Simulation summary

Calculations on a free-standing ZrO2 slab (parent phase: polar orthorhombic Pca21, orientation: (001), cation layers: 6) (polar axis c, 1×2 cell, with 2 × (OH⁻ added on the positive face and H⁺ added on the negative face), doped with 1 Sr for Zr and 1 O vacancy per 53 Å² cell, dopants in the outermost cation layer at the polarization's negative face) with r2SCAN+rVV10 (remark: this method missed its lab check) yield a segregation energy from the film's middle (negative if favorable) of -1.621 eV per Sr.